Computed values

| crystal | symmetry | case | functional | remark | result |
|---|---|---|---|---|---|
| (100) surface of Si0.5Ge0.5 in the 2×1 reconstruction with one H at each end of every dimer | - | etch step H2O2(g) → H2O (near the surface, with no covalent bond to it) + O (on the site's neighbour Ge and a further Ge), with the surface's Ge-Ge parted (the first reaction of H2O2 near the Si-Ge back bond of (*Ge)(*GeH)(*Si)SiH), near the site: one Ge that starts bonded to Si at 2.40, Ge at 2.43, Ge at 2.45 and Ge at 2.45 Å, 1.22 nm² cell | r2SCAN+rVV10 | this method missed its lab check on barriers; a structure isn't fully relaxed; another bond may react more easily; one random arrangement of the alloy | ΔE‡_rev 1.88 eV |
| β-silicon nitride | P63/m, no. 176 | point defect Nb_Si, charge 0, spin 1/2, about Cs symmetry, nucleus: N with 2 Si at 1.71 Å and 1 Nb at 2.02 Å, 2.02 Å from the atom with the most spin | hybrid DFT (HSE06) | - | ¹⁴N principal hyperfine coupling constant (smallest in magnitude) 3.71 MHz; intermediate-magnitude principal value of the ¹⁴N hyperfine tensor -3.83 MHz; A(¹⁴N) principal value (largest in magnitude) -4.24 MHz; core contribution to A_iso(¹⁴N) -2.14 MHz |
| second intermediate in the aqueous cleavage of the Si-C bond of SiF3-CH3 (a cluster model of a low-k organosilicate) by water | - | 6 further explicit waters, in pure water, associative path; at this point: adduct | B3LYP-D4/C-PCM | - | length of the Si–C bond to the leaving group 1.860 angstrom; length of the new Si-O bond 1.684 angstrom; angle of the new bond relative to the bond to the leaving group 123 degrees |
| a-In-Zn-O (cation ratio In:Zn = 1:3) | - | Zn atom (with a share of the trapped electrons; neighbours O at 1.96, 2.01 and 2.01 Å; nearest metal Zn at 2.80 Å; 1.48 Å from the defect) at an O vacancy (charge 0; the missing O was bonded to 1 In and 3 Zn; nearest metals Zn at 1.5 Å, Zn at 1.5 Å, In at 2.1 Å, Zn at 2.5 Å and Zn at 3.0 Å) | DFT (r2SCAN) | a learned potential made the glass; it may ionize in a larger cell | change in s-orbital occupation in the atomic sphere relative to the same atom in the defect-free structure 0.04 |